Calculated properties

HSE run on Sc2HfRu3 (P4/mmm), (101) surface, slab thickness = 12.1 Å finished: work function = 3.48 eV
r²SCAN run on NiCu3 (P-6m2), (11-20) surface, slab thickness = 5.0 Å finished: work function = 4.35 eV
r2SCAN+D3(BJ) run on Rh4Pd (Immm), (001) surface, 20.2 Å film finished: work function = 4.73 eV
r²SCAN run on GaAlGe (F-43m), (110) surface, slab thickness = 11.0 Å finished: work function = 4.46 eV
rVV10 run on Ti2PSe2 (R-3m), sheet, 1-layer finished: work function = 5.44 eV
r²SCAN run on TaNb2C2 (R-3m), (11-20) surface, 6.3 Å film finished: work function = 3.43 eV
GGA-PBEsol run on V4Cr3 (Cm), (010) surface, slab thickness = 7.2 Å finished: work function = 4.07 eV
GGA-PBEsol run on SrCo2PAs (I4mm), (100) surface, slab thickness = 3.8 Å finished: work function = 4.56 eV